We ran r2SCAN on a Zn atom (bonded to 3 O at 1.87 to 1.89 Å) in low-density a-InGaZnO<sub>4</sub> (ρ = 4.75 g/cm³) (pristine, quenched model 8) (remark: such values missed their lab check; a learned potential made the glass) and found that its QCC C_Q for Zn-67 is 54.2 MHz and its quadrupole asymmetry parameter η is 0.14.
We ran r2SCAN on a Zn atom (bonded to 4 O; 3.63 Å from the defect) at interstitial H (charge -1; as H on metal; nearest metals Zn at 1.7 Å, In at 1.9 Å, Zn at 2.6 Å, Zn at 2.8 Å and Zn at 3.2 Å) in amorphous indium zinc oxide with an atomic In:Zn ratio of 1:3 (remark: such values missed their lab check; a learned potential made the glass; usually not the lowest form at this charge) and found that its QCC C_Q for Zn-67 is -26.6 MHz and its quadrupole asymmetry parameter η is 0.77.